At the LC-ωPBE-D3(BJ)/SMD//B3LYP-D4 level, Si–H bond breaking in the native-oxide-on-silicon model Si(OSiH$_{3}$)$_{2}$(SiH$_{3}$)–H by the OH⁻ anion and N(CH$_{3}$)$_{4}$⁺ cation in aqueous solution (3 further explicit waters, etchant at 1 mol/L, its parts already together, associative path) (remark: this method missed its lab check) shows a Gibbs energy barrier at 25 °C (largest rise from the reactants or any minimum reached first) of 34.2 kJ/mol and a log10 of the Eyring rate per bond in s⁻¹ (25 °C, 1 mol/L of preassociated etchant) of 6.8.
At the r2SCAN-D4/SMD//B3LYP-D4 level, Si-Br bond cleavage in Si(SiH$_{3}$)$_{3}$-Br (cluster model of halogen-etched Si) by aqueous HF$_{2}$⁻ (no further explicit waters, etchant at 1 mol/L, associative path) (remark: this method missed its lab check; rough, as its top isn't a saddle; with so few waters the barrier may be far off) shows a Gibbs energy barrier at 25 °C (largest rise from the reactants or any minimum reached first) of 21.4 kJ/mol and a log10 of the Eyring rate per bond in s⁻¹ (25 °C, 1 mol/L of etchant) of 9.0.
At the LC-ωPBE-D3(BJ)/SMD//B3LYP-D4 level, the breaking of the In-N bond in a cluster model of InN, InCl$_{2}$(H$_{2}$O)-NHIn(OH)$_{2}$(H$_{2}$O), by HF with H$_{3}$O⁺ participation in the aqueous phase (3 further explicit waters, etchant at 1 mol/L, its parts already together, a path on which the metal first binds the new group) (remark: this method missed its lab check; the metal has fewer neighbors than in many solids, so may react far more easily than its film; the metal may hold too few waters; ωB97M-V's barriers on metals are below measured ones; forms with a further bridge, which can be much lower, were left out) shows a Gibbs energy barrier at 25 °C (largest rise from the reactants or any minimum reached first) of 68.2 kJ/mol and a log10 of the Eyring rate per bond in s⁻¹ (25 °C, 1 mol/L of preassociated etchant) of 0.8.
According to ωB97M-V/SMD//B3LYP-D4, the reaction of the F⁻ anion with AlF$_{2}$(H$_{2}$O)–NHAl(OH)$_{2}$(H$_{2}$O) (model compound for AlN) that cleaves the Al–N linkage in water (3 further explicit waters, etchant at 1 mol/L, a path on which the metal first binds the new group) (remark: this method missed its lab check; the metal has fewer neighbors than in many solids, so may react far more easily than its film; the metal may hold too few waters; ωB97M-V's barriers on metals are below measured ones; forms with a further bridge, which can be much lower, were left out) has a Gibbs energy barrier at 25 °C (largest rise from the reactants or any minimum reached first) of 49.7 kJ/mol and a log10 of the Eyring rate per bond in s⁻¹ (25 °C, 1 mol/L of etchant) of 4.1.
At the PBE0-D3(BJ)/SMD//B3LYP-D4 level, the reaction of the F⁻ anion with Si(OH)$_{2}$F–OSiH$_{3}$ (model compound for SiO$_{2}$) that cleaves the Si–O linkage in water (6 further explicit waters, etchant at 1 mol/L, associative path) (remark: this method missed its lab check) shows a Gibbs energy barrier at 25 °C (largest rise from the reactants or any minimum reached first) of 59.6 kJ/mol and a log10 of the Eyring rate per bond in s⁻¹ (25 °C, 1 mol/L of etchant) of 2.3.
At the PBE0-D3(BJ)/SMD//B3LYP-D4 level, the wet-etch step in which aqueous OH⁻ and N(CH$_{3}$)$_{4}$⁺ together break the Si-N bond of the SiCN model Si(CH$_{3}$)$_{2}$(NH$_{2}$)-NHSiH$_{3}$ (3 further explicit waters, etchant at 1 mol/L, its parts already together, associative path) (remark: this method missed its lab check; ωB97M-V's Si-N barriers are far below those from measured etch rates) shows a Gibbs energy barrier at 25 °C (largest rise from the reactants or any minimum reached first) of 78.2 kJ/mol and a log10 of the Eyring rate per bond in s⁻¹ (25 °C, 1 mol/L of preassociated etchant) of -0.9.
According to r2SCAN-D4/SMD//B3LYP-D4, aqueous-phase Si–H bond scission by H2O with NH$_{3}$ assistance in the Si model cluster Si(SiH$_{3}$)F$_{2}$-H (3 further explicit waters, etchant at 1 mol/L, associative path) (remark: this method missed its lab check) has a Gibbs energy barrier at 25 °C (largest rise from the reactants or any minimum reached first) of 39.8 kJ/mol and a log10 of the Eyring rate per bond in s⁻¹ (25 °C, 1 mol/L of etchant) of 5.8.
At the ωB97M-V/C-PCM//B3LYP-D4 level, the H$_{3}$PO$_{4}$-induced splitting of the Si–N bond in a water-solvated silicon nitride cluster (SiF$_{3}$-N(SiH$_{3}$)$_{2}$) (2 further explicit waters, etchant at 1 mol/L, an alternative to the lowest path found, associative path) (remark: this method missed its lab check; ωB97M-V's Si-N barriers are far below those from measured etch rates) shows a Gibbs energy barrier at 25 °C (largest rise from the reactants or any minimum reached first) of 46.3 kJ/mol.
At the LC-ωPBE-D3(BJ)/SMD//B3LYP-D4 level, the aqueous cleavage of the Si-N bond of SiF3-NHSiH3 (a cluster model of silicon nitride) by HF2⁻ (6 further explicit waters, etchant at 1 mol/L, an alternative to the lowest path found, associative path) (remark: this method missed its lab check; the vibrations don't confirm a saddle; ωB97M-V's Si-N barriers are far below those from measured etch rates) shows a Gibbs energy barrier at 25 °C (largest rise from the reactants or any minimum reached first) of 34.7 kJ/mol.
At the r2SCAN-D4/SMD//B3LYP-D4 level, Si–O bond cleavage by H$_{3}$PO$_{4}$ in the low-k organosilicate cluster model Si(CH$_{3}$)(OH)$_{2}$-OSiH$_{3}$ in aqueous solution (1 further explicit water, etchant at 1 mol/L, associative path) (remark: this method missed its lab check) shows a Gibbs energy barrier at 25 °C (largest rise from the reactants or any minimum reached first) of 87.9 kJ/mol and a log10 of the Eyring rate per bond in s⁻¹ (25 °C, 1 mol/L of etchant) of -2.6.
According to LC-ωPBE-D3(BJ)/SMD//B3LYP-D4, the Si–N bond-breaking reaction of Si(NHSiH$_{3}$)(NH$_{2}$)$_{2}$-NH$_{2}$ (a cluster representing silicon nitride) with HF and HCl in water (3 further explicit waters, etchant at 1 mol/L, its parts already together, associative path) (remark: this method missed its lab check; ωB97M-V's Si-N barriers are far below those from measured etch rates) has a Gibbs energy barrier at 25 °C (largest rise from the reactants or any minimum reached first) of 36.2 kJ/mol and a log10 of the Eyring rate per bond in s⁻¹ (25 °C, 1 mol/L of preassociated etchant) of 6.5.
According to ωB97M-V/C-PCM//B3LYP-D4, the aqueous cleavage of the Ga-O bond of GaF2(H2O)-OGa(OH)2(H2O) (a cluster model of Ga2O3) by HCl (3 further explicit waters, etchant at 1 mol/L, its parts already together, a path on which the metal first binds the new group) (remark: this method missed its lab check; the metal has fewer neighbors than in many solids, so may react far more easily than its film; the metal may hold too few waters; ωB97M-V's barriers on metals are below measured ones; forms with a further bridge, which can be much lower, were left out) has a Gibbs energy barrier at 25 °C (largest rise from the reactants or any minimum reached first) of 47.2 kJ/mol and a log10 of the Eyring rate per bond in s⁻¹ (25 °C, 1 mol/L of preassociated etchant) of 4.5.
At the DLPNO-CCSD(T)/CBS//B3LYP-D4 plus ωB97M-V/SMD solvation level, Si–O bond cleavage in Si(OSiH$_{3}$)(OH)$_{2}$-OH (SiO$_{2}$ cluster model) by two HF molecules in aqueous solution (3 further explicit waters, etchant at 1 mol/L, its parts already together, an alternative to the lowest path found, associative path) (remark: this method missed its lab check) shows a Gibbs energy barrier at 25 °C (largest rise from the reactants or any minimum reached first) of 72.5 kJ/mol.
According to r2SCAN-D4/SMD//B3LYP-D4, the wet-etch step in which aqueous OH⁻ and N(CH$_{3}$)$_{4}$⁺ together break the Ge-Si bond of the SiGe model Ge(OH)$_{3}$-SiH$_{3}$ (3 further explicit waters, etchant at 1 mol/L, its parts already together, associative path) (remark: this method missed its lab check; ωB97M-V's barriers for Ge and SiGe are far above those from measured etch rates) has a Gibbs energy barrier at 25 °C (largest rise from the reactants or any minimum reached first) of 86.8 kJ/mol and a log10 of the Eyring rate per bond in s⁻¹ (25 °C, 1 mol/L of preassociated etchant) of -2.4.
At the ωB97M-V/C-PCM//B3LYP-D4 level, NH$_{3}$-assisted hydrolysis of the Si–O bond in the silicon oxynitride cluster model Si(NH$_{2}$)$_{2}$(OH)-OSiH$_{3}$ in aqueous solution (3 further explicit waters, etchant at 1 mol/L, a second alternative to the lowest path found, associative path) (remark: this method missed its lab check) shows a Gibbs energy barrier at 25 °C (largest rise from the reactants or any minimum reached first) of 81.4 kJ/mol.
According to LC-ωPBE-D3(BJ)/SMD//B3LYP-D4, Ga–O bond cleavage in GaCl$_{2}$(H$_{2}$O)-OGa(OH)$_{2}$(H$_{2}$O) (a cluster model of Ga$_{2}$O$_{3}$) by HF in aqueous solution (3 further explicit waters, etchant at 1 mol/L, a path on which the metal first binds the new group) (remark: this method missed its lab check; the metal has fewer neighbors than in many solids, so may react far more easily than its film; the metal may hold too few waters; ωB97M-V's barriers on metals are below measured ones; forms with a further bridge, which can be much lower, were left out) has a Gibbs energy barrier at 25 °C (largest rise from the reactants or any minimum reached first) of 32.3 kJ/mol and a log10 of the Eyring rate per bond in s⁻¹ (25 °C, 1 mol/L of etchant) of 7.1.